1. Ca2Au4ZnGaIn2 [C222, #21], constrained to the Ba2Au4ZnGaIn2 lattice: DFT-r2SCAN (remark: without LO-TO splitting) top zone-centre optical mode 147 1/cm
2. BaSbAsO6 [P312, #149], P = 16 GPa: DFT-HSE06 (remark: without LO-TO splitting) top zone-centre optical mode 785 1/cm
3. magnesium tin sulfide Mg2Sn3S5 [R-3m, #166]: PET-OMat-S (machine-learned potential) (remark: without LO-TO splitting) top zone-centre optical mode 328 1/cm
4. gallium aluminum antimonide Ga2AlSb3 [P6_3mc, #186]: DFT-PBEsol (remark: without LO-TO splitting) top zone-centre optical mode 323 1/cm
5. lanthanum nickel germanide La2Ni3Ge [P-6m2, #187]: DFT-PBEsol (remark: without LO-TO splitting) top zone-centre optical mode 250 1/cm
6. AlPSe3 [C2/m, #12]: MACE-MPA-0+D3(BJ) (machine-learned potential) (remark: without LO-TO splitting) top zone-centre optical mode 342 1/cm
7. intermetallic NbInPb [Cmcm, #63], constrained to the NbInSn lattice: PET-OMAD-S (machine-learned potential) (remark: without LO-TO splitting) top zone-centre optical mode 205 1/cm
8. zinc tin chloride ZnSnCl6 [R-3, #148], constrained to the CdSnCl6 lattice: DFT-PBEsol (remark: without LO-TO splitting) top zone-centre optical mode 287 1/cm
9. AlB2-type NbB2 [P6/mmm, #191]: PET-OMAD-S (machine-learned potential) (remark: without LO-TO splitting) top zone-centre optical mode 765 1/cm
10. lanthanum cobalt tin silicide LaCo2SnSi [I4mm, #107], constrained to the LaCo2SiGe lattice: DFT-HSE06 (remark: without LO-TO splitting) top zone-centre optical mode 429 1/cm
11. Na2ZnPbSeS3 [Cm, #8]: PET-OMAD-S (machine-learned potential) (remark: without LO-TO splitting) top zone-centre optical mode 287 1/cm
12. intermetallic MgInZr8Au2 [I4/mmm, #139]: DFT-PBEsol (remark: without LO-TO splitting) top zone-centre optical mode 255 1/cm